Computed values

1. CdMgO2 [P4/nmm, #129]: LDA calculated energy band gap 0.65 eV
2. CaSrF4 [R-3m, #166], +1.5% biaxial strain in the (0001) plane: B3LYP calculated energy band gap 9.27 eV
3. Co4SiGe3 [R3, #146], +3% biaxial strain in the (0001) plane, other dimensions held: TPSS calculated energy band gap 0.00 eV
4. In2CdSe4 [P-42m, #111], +1% biaxial strain in the (001) plane, other dimensions held: rev-vdW-DF2 calculated energy band gap 0.77 eV; vs experiment: unstrained In2CdSe4 (α, P-42m): band gap 1.55 eV (indirect, photoconductivity)